Ta2Ru3Al (P4/mmm) by r2SCAN => electronic density of states near the Fermi level (within about 0.2 eV) 0.767 states/eV per atom, direction-averaged Drude plasma frequency 3.932 eV, ħω_p,ab 4.705 eV, c-axis Drude plasma frequency 1.451 eV, product of resistivity and electron mean free path, averaged over directions 12.35 10⁻¹⁶ Ω m², (ρλ)_ab 8.849 10⁻¹⁶ Ω m²
Al6SbAs5 (Cm) by PET-MAD-S 1.6 (machine-learned potential) => formation energy from the elements -0.26 eV per atom
Mg3HgO4 (Pmm2) by MACE-MPA-0 (machine-learned potential) => frequency of the lowest Γ-point optical mode (negative values denote imaginary frequencies) 29.24 cm-1
MgLuCu2 (Fm-3m) by WC => electronic density of states near the Fermi level (within about 0.2 eV) 0.679 states/eV per atom, average Fermi velocity 5.370 10⁵ m/s
CaF2-type NiSi2, biaxial ε∥ = +1.2%, (111) plane by HSE06 => electronic density of states near the Fermi level (within about 0.2 eV) 0.243 states/eV per atom, average Fermi velocity 7.553 10⁵ m/s, energy difference ΔE with respect to the unstrained lattice 3.180 meV per atom, mean biaxial stress (tension positive) 3.484 GPa
RhAg2CsF6 (R-3) by r2SCAN (remark: without LO-TO splitting) => highest-frequency Γ mode without LO–TO splitting 515 cm-1
anti-ReO3-type Na3N by r2SCAN => formation energy from the elements 0.20 eV per atom
Ge2N2O (Cmc21) by PBEsol => frequency of the lowest Γ-point optical mode (negative values denote imaginary frequencies) 136.4 cm-1, average lattice thermal conductivity at 300 K 36.16 W/m-K, direction-averaged lattice contribution to the thermal conductivity at 300 K with every element isotopically pure 37.87 W/m-K
Sc2Hg2Ag2TeS5 (P1) by r2SCAN => cell volume per atom 26.1 Å³/atom
ordered Sc0.5Al0.5N (P3m1), biaxial ε∥ = +2%, (11-20) plane by RS-DDH => theoretical band gap Eg 4.38 eV
AuKTe (F-43m) by RPA@r²SCAN (remark: doubtful: it includes the strain energy of another functional's geometry) => formation energy from the elements -0.43 eV per atom
Ag2CdSnS4 (Pm), +4.5% uniaxial strain along [100] by PBEsol (remark: without LO-TO splitting) => highest-frequency Γ mode without LO–TO splitting 336 cm-1
CaMg2I6 (C2/m) by rVV10 => theoretical min. direct gap 3.144 eV
ordered In0.5Al0.5N (I-42d), -1% [001] uniaxial strain by PBEsol => energy difference ΔE with respect to the unstrained lattice 0.500 meV per atom, longitudinal stress in uniaxial tension (+) or compression (−) -1.145 GPa
Nb4CN (Cmmm), constrained to the Hf4CN lattice by PET-OMAD-S (machine-learned potential) (remark: without LO-TO splitting) => highest-frequency Γ mode without LO–TO splitting 588 cm-1
PtTe5 (P2/m) by r²SCAN+SOC => electronic density of states near the Fermi level (within about 0.2 eV) 0.231 states/eV per atom